First-principles data

| formula | symmetry | system | method | remark | result | measured |
|---|---|---|---|---|---|---|
| Pd | Fm-3m | -1.5% biaxial strain in the (111) plane | LDA | - | D(E) averaged from about 0.2 eV below to about 0.2 eV above EF 2.183 states/eV per atom; average band velocity magnitude at EF 2.997 10⁵ m/s; Drude plasma energy ħω_p averaged over directions 7.519 eV; in-plane Drude plasma frequency 7.756 eV; Drude plasma energy ħω_p along the c axis 7.022 eV; product of resistivity and electron mean free path, averaged over directions 4.064 10⁻¹⁶ Ω m² | unstrained Pd (Fm-3m): plasma energy = 5.5 eV, plasma energy = 6.5 eV (crystalline, Drude fit) |
| orthorhombic Y2RhGe | Amm2, #38 | - | r²SCAN | - | D(E) averaged from about 0.2 eV below to about 0.2 eV above EF 0.664 states/eV per atom; average band velocity magnitude at EF 3.294 10⁵ m/s | - |
| rhombohedral W2NiAl3 | R-3m, #166 | -3% uniaxial strain along [0001] | r²SCAN | - | D(E) averaged from about 0.2 eV below to about 0.2 eV above EF 0.373 states/eV per atom; strain energy per atom 17.62 meV atom⁻¹; longitudinal stress in uniaxial tension (+) or compression (−) -14.03 GPa | - |
| monoclinic InGa2AlP2As2 | Cm, #8 | - | r²SCAN | - | lattice parameter a 13.32 angstrom; lattice constant b 4.001 angstrom; c 6.960 angstrom; density ρ 4.482 g/cm^3; avg. NN distance rNN 2.415 angstrom; β (conventional cell) 100.0 ° | - |
| orthorhombic Zr2AuAg | Pmmm, #47 | on the lattice of Zr2AuZn | GGA-PBEsol | - | avg. NN distance rNN 2.928 angstrom; avg. NN distance at the Ag site (12 neighbors) 2.972 angstrom | - |
| tetragonal YCoP2 | I-4m2, #119 | - | optB88-vdW | - | theoretical band-gap energy 0.0 eV | - |
| tetragonal In2BPSb2 | I-4m2, #119 | - | LDA | doubtful: it includes the strain energy of another functional's geometry | E_form 0.2 eV/atom | - |
| monoclinic Al4Se3S2 | C2/m, #12 | - | HSE | - | volume 20 Å³/atom | - |
| LaInSiSn | Pmmm | - | r²SCAN | - | volume 25 Å³/atom | - |
| tetragonal LaCuGe3 | I4mm, #107 | - | PET-OMat-S (machine-learned potential) | without LO-TO splitting | highest-frequency Γ mode without LO–TO splitting 224 cm⁻¹ | - |
| Sc3S | Cmcm | - | GGA-PBEsol | without LO-TO splitting | highest-frequency Γ mode without LO–TO splitting 295 cm⁻¹ | - |
| Cu3PtGa4 | P4/mmm | on the lattice of Ir3PtGa4 | vdW-DF2 | - | D(E) averaged from about 0.2 eV below to about 0.2 eV above EF 0.412 states/eV per atom | - |
| tetragonal HfTi5N6 | P4/mmm, #123 | - | r²SCAN | - | density ρ 6.997 g/cm^3; avg. NN distance rNN 2.096 angstrom; lattice parameter a 3.041 angstrom; c 12.88 angstrom; avg. NN distance at the Hf site (6 neighbors) 2.169 angstrom | - |
| IrNi | P4/mmm | - | N12 | - | D(E) averaged from about 0.2 eV below to about 0.2 eV above EF 1.203 states/eV per atom; average band velocity magnitude at EF 3.694 10⁵ m/s; Drude plasma energy ħω_p averaged over directions 7.228 eV; in-plane Drude plasma frequency 7.485 eV; Drude plasma energy ħω_p along the c axis 6.683 eV; product of resistivity and electron mean free path, averaged over directions 4.891 10⁻¹⁶ Ω m² | - |
| alpha-ZnP2 | P43212 | - | r²SCAN | without LO-TO splitting | highest-frequency Γ mode without LO–TO splitting 481 cm⁻¹ | - |
| cubic RhZnCu4 | F-43m, #216 | - | HSE | - | volume 13 Å³/atom | - |